r²SCAN+rVV10 gives La10Si8O3 (10-10) (P6/mmm)/LaPd3 (110) (Pm-3m) a work of separation of 2.95 J/m², a shortest distance across of 2.37 Å and a contact potential of -1.22 eV.
r²SCAN+rVV10 gives lanthanum oxide (110) (Ia-3)/silicon (110) (Fd-3m) a work of separation of 1.95 J/m², a shortest distance across of 1.70 Å and an interface dipole of -3.75 eV.
r²SCAN+rVV10 predicts that chromium aluminum carbide (0001) (P6_3/mmc)/tin dioxide (101) (P4_2/mnm) (remark: this method failed a lab check: work of separation) has a work of separation of 4.08 J/m².
r²SCAN+rVV10 predicts that silver zinc tin sulfide (110) (I-42m)/Ba3Nb2O8 (01-12) (R-3m) has a work of separation of 0.50 J/m², a shortest distance across of 2.18 Å and an interface dipole of 0.78 eV.
r²SCAN+rVV10 gives Co2MnSi (110) (Fm-3m)/sodium bifluoride (01-12) (R-3m) (remark: this method failed a lab check: work of separation) a work of separation of 0.35 J/m².
r²SCAN+rVV10 gives cadmium selenide (110) (F-43m)/aluminum antimonide (110) (F-43m) a work of separation of 1.28 J/m², a shortest distance across of 2.44 Å and an interface dipole of -0.01 eV.
r²SCAN+rVV10 gives Al(001) on WSi2(101) (molybdenum disilicide structure) a work of separation of 2.42 J/m², a work of adhesion (at most twice the metal's surface energy) of 2.39 J/m², a contact angle of 0 degrees and a spacing of 1.66 Å.
r²SCAN+rVV10 gives cadmium telluride (110) (F-43m)/CaZnF4 (101) (I4_1/a) a work of separation of 0.36 J/m², a shortest distance across of 2.26 Å and an interface dipole of 0.19 eV.
r²SCAN+rVV10 predicts that the palladium (001)–TiO2-terminated strontium titanate (001) interface (remark: this method failed a lab check: a work of adhesion's change between two substrates) has a work of separation of 1.51 J/m², a work of adhesion (at most twice the metal's surface energy) of 1.51 J/m² and a contact angle of 106 degrees.
r²SCAN+rVV10 predicts that zirconium ditelluride (0001) (P-3m1)/strontium carbonate (001) (Pnma) (remark: this method failed a lab check: work of separation) has a work of separation of 0.26 J/m².
r²SCAN+rVV10 predicts that disilicon dinitride oxide (110) (Cmc2_1)/bismuth oxide (010) (P2_1/c) has a work of separation of 1.57 J/m², a shortest distance across of 1.62 Å and an interface dipole of 1.26 eV.
r²SCAN+rVV10 predicts that ZrIr3 (111) (Pm-3m)/tantalum diboride (0001) (P6/mmm) has a work of separation of 5.81 J/m², a shortest distance across of 2.56 Å and a contact potential of -0.14 eV.
r²SCAN+rVV10 gives the palladium (001)–PtCoO2 (11−20) interface a work of separation of 2.51 J/m², a work of adhesion (at most twice the metal's surface energy) of 2.51 J/m², a contact angle of 79 degrees and a spacing of 1.95 Å.
r²SCAN+rVV10 gives silicon nitride (10-10) (P31c)/Na4OI2 (001) (I4/mmm) a work of separation of 0.65 J/m², a shortest distance across of 2.39 Å and an interface dipole of 0.93 eV.
r²SCAN+rVV10 gives the gold (001)–hafnium silicate (101) interface (remark: this method failed a lab check: a work of adhesion's change between two substrates) a work of separation of 0.95 J/m², a work of adhesion (at most twice the metal's surface energy) of 0.95 J/m² and a contact angle of 109 degrees.
r²SCAN+rVV10 gives barium hydride chloride (001) (P4/nmm)/Ba2ZnSb2 (010) (Ibam) a work of separation of 0.32 J/m², a shortest distance across of 3.21 Å and an interface dipole of 0.12 eV.
r²SCAN+rVV10 predicts that cadmium sulfide (110) (F-43m)/zinc rhodium oxide (110) (Fd-3m) has a work of separation of 2.04 J/m², a shortest distance across of 2.18 Å and an interface dipole of -0.23 eV.
r²SCAN+rVV10 predicts that Re(0001) on MoB(112) (α-MoB structure) has a work of separation of 4.94 J/m², a work of adhesion (at most twice the metal's surface energy) of 4.94 J/m², a contact angle of 57 degrees and a spacing of 1.64 Å.
r²SCAN+rVV10 predicts that cadmium oxide (100) (Fm-3m)/gallium nitride (110) (F-43m) has a work of separation of 1.07 J/m², a shortest distance across of 2.01 Å and an interface dipole of -1.47 eV.
r²SCAN+rVV10 gives Nb5Te4 (110) (I4/m)/palladium silicide (11-21) (P-62m) a work of separation of 1.37 J/m², a shortest distance across of 2.64 Å and a contact potential of -0.98 eV.
r²SCAN+rVV10 predicts that Fm-3m Pt(111) on P63mc MgTe(11-20) (remark: this method failed a lab check: work of separation) has a work of separation of 1.66 J/m².
r²SCAN+rVV10 gives lanthanum yttrium oxide (110) (Pnma)/iron diarsenide (001) (Pnnm) a work of separation of 1.56 J/m², a shortest distance across of 1.83 Å and an interface dipole of -2.61 eV.
r²SCAN+rVV10 predicts that the silver (001)–B-terminated hafnium diboride (0001) interface has a work of separation of 2.81 J/m², a work of adhesion (at most twice the metal's surface energy) of 2.59 J/m², a contact angle of 0 degrees and a spacing of 2.17 Å.
r²SCAN+rVV10 predicts that Fm-3m Li2S(111) on R-3m Sr2NBr(0001) has a work of separation of 0.18 J/m², a shortest distance across of 2.92 Å and an interface dipole of -0.14 eV.